DFT results

PbSn4SeTe4 (I4mm), +1% biaxial strain in the (100) plane by PBEsol → volume 31.1 Å³/atom